According to r²SCAN, ZrNiIrAl in F-43m has a mean atoms-in-molecules (AIM) basin volume for Zr of 12.1 Å³, a mean atoms-in-molecules (AIM) basin volume for Ni of 14.7 Å³, a mean atoms-in-molecules (AIM) basin volume for Ir of 26.5 Å³ and a mean atoms-in-molecules (AIM) basin volume for Al of 7.2 Å³.
According to r2SCAN+U, cupric selenite (CuSeO3) in Pbca has a mean atoms-in-molecules (AIM) basin volume for Cu of 10.5 Å³, a mean atoms-in-molecules (AIM) basin volume for Se of 14.0 Å³ and a mean atoms-in-molecules (AIM) basin volume for O of 13.3 Å³.
According to r²SCAN, LaFe2Al9 in I4_1/amd has a mean atoms-in-molecules (AIM) basin volume for La of 22.5 Å³, a mean atoms-in-molecules (AIM) basin volume for Fe of 25.9 Å³ and a mean atoms-in-molecules (AIM) basin volume for Al of 13.3 Å³.
At the r2SCAN+rVV10 level, LiTl2Cl3 in Pnma shows a mean atoms-in-molecules (AIM) basin volume for Li of 3.6 Å³, a mean atoms-in-molecules (AIM) basin volume for Tl of 30.7 Å³ and a mean atoms-in-molecules (AIM) basin volume for Cl of 31.9 Å³.
At the r²SCAN level, lutetium orthoaluminate (LuAlO3) in R-3c shows a mean atoms-in-molecules (AIM) basin volume for Lu of 11.5 Å³, a mean atoms-in-molecules (AIM) basin volume for Al of 3.0 Å³ and a mean atoms-in-molecules (AIM) basin volume for O of 11.6 Å³.
At the r²SCAN level, NaAcOCl2 in P4/nmm shows a mean atoms-in-molecules (AIM) basin volume for Na of 9.6 Å³, a mean atoms-in-molecules (AIM) basin volume for Ac of 22.7 Å³, a mean atoms-in-molecules (AIM) basin volume for O of 13.4 Å³ and a mean atoms-in-molecules (AIM) basin volume for Cl of 34.1 Å³.
According to r2SCAN+U, MgCrF6 in P312 has a mean atoms-in-molecules (AIM) basin volume for Mg of 4.6 Å³, a mean atoms-in-molecules (AIM) basin volume for Cr of 6.3 Å³ and a mean atoms-in-molecules (AIM) basin volume for F of 13.1 Å³.
According to r²SCAN, Ti5WZn4 in P4/mmm has a mean atoms-in-molecules (AIM) basin volume for Ti of 11.6 Å³, a mean atoms-in-molecules (AIM) basin volume for W of 22.4 Å³ and a mean atoms-in-molecules (AIM) basin volume for Zn of 18.9 Å³.